DFT results

Ba2BiSbTe5 in Cmc21, #36, Sb-121 Mossbauer data by r²SCAN+rVV10 → isomer shift (IS) at the Sb site relative to InSb -6.15 mm/s, signed quadrupole coupling constant (QCC) of Sb 3.43 mm/s, Sb-site Vzz 7.82 ×10²¹ V/m², EFG asymmetry parameter η at the Sb site 0.99
BaCuSb in P-6m2, #187, Sb-121 Mossbauer data by r²SCAN+rVV10 → isomer shift (IS) at the Sb site relative to InSb 1.68 mm/s, signed quadrupole coupling constant (QCC) of Sb 3.47 mm/s, Sb-site Vzz -7.92 ×10²¹ V/m², EFG asymmetry parameter η at the Sb site 0.00
LaInSb2 in P4/mmm, 121Sb Mössbauer spectrum by r²SCAN+rVV10 → isomer shift (IS) at the Sb site relative to InSb -1.58 mm/s, signed quadrupole coupling constant (QCC) of Sb -13.47 mm/s, Sb-site Vzz 30.7 ×10²¹ V/m², EFG asymmetry parameter η at the Sb site 0.04
CuSbAsO6 in C2/c, #15, Sb-121 Mossbauer data by r2SCAN meta-GGA → isomer shift (IS) at the Sb site relative to InSb 7.83 mm/s, signed quadrupole coupling constant (QCC) of Sb -4.19 mm/s, Sb-site Vzz 9.55 ×10²¹ V/m², EFG asymmetry parameter η at the Sb site 0.91
Hf4C2SbAs in P-6m2, 121Sb Mössbauer spectrum by r2SCAN meta-GGA → isomer shift (IS) at the Sb site relative to InSb 0.52 mm/s, signed quadrupole coupling constant (QCC) of Sb 8.35 mm/s, Sb-site Vzz -19.0 ×10²¹ V/m², EFG asymmetry parameter η at the Sb site 0.00
Sn4SbTe3 in I4/mmm, #139, Sb-121 Mossbauer data by r²SCAN+rVV10 → isomer shift (IS) at the Sb site relative to InSb -0.93 mm/s, signed quadrupole coupling constant (QCC) of Sb 3.61 mm/s, Sb-site Vzz -8.23 ×10²¹ V/m², EFG asymmetry parameter η at the Sb site 0.00
Mg2SbO2(AsO4) in Cmcm, 121Sb Mössbauer spectrum by r2SCAN meta-GGA → isomer shift (IS) at the Sb site relative to InSb -4.44 mm/s, signed quadrupole coupling constant (QCC) of Sb 12.61 mm/s, Sb-site Vzz -28.8 ×10²¹ V/m², EFG asymmetry parameter η at the Sb site 0.20
Ca2ScSbO6 in P21/c, 121Sb Mössbauer spectrum by r2SCAN meta-GGA → isomer shift (IS) at the Sb site relative to InSb 8.49 mm/s, signed quadrupole coupling constant (QCC) of Sb 0.61 mm/s, Sb-site Vzz -1.39 ×10²¹ V/m², EFG asymmetry parameter η at the Sb site 0.79
Cs2KGaSb2 in Ibam, #72, Sb-121 Mossbauer data by r²SCAN+rVV10 → isomer shift (IS) at the Sb site relative to InSb 0.54 mm/s, signed quadrupole coupling constant (QCC) of Sb 11.53 mm/s, Sb-site Vzz -26.3 ×10²¹ V/m², EFG asymmetry parameter η at the Sb site 0.35
Pd6Cu5Sb in Cmmm, 121Sb Mössbauer spectrum by r2SCAN meta-GGA → isomer shift (IS) at the Sb site relative to InSb 1.96 mm/s, signed quadrupole coupling constant (QCC) of Sb 3.09 mm/s, Sb-site Vzz -7.05 ×10²¹ V/m², EFG asymmetry parameter η at the Sb site 0.11
MgZrPt2Sb2 in I-42d, #122, Sb-121 Mossbauer data by r2SCAN meta-GGA → isomer shift (IS) at the Sb site relative to InSb 1.85 mm/s, signed quadrupole coupling constant (QCC) of Sb 3.56 mm/s, Sb-site Vzz -8.12 ×10²¹ V/m², EFG asymmetry parameter η at the Sb site 0.77
Li7SbAs4 in C2/c, #15, Sb-121 Mossbauer data by r2SCAN meta-GGA → isomer shift (IS) at the Sb site relative to InSb 1.02 mm/s, signed quadrupole coupling constant (QCC) of Sb -0.36 mm/s, Sb-site Vzz 0.82 ×10²¹ V/m², EFG asymmetry parameter η at the Sb site 0.19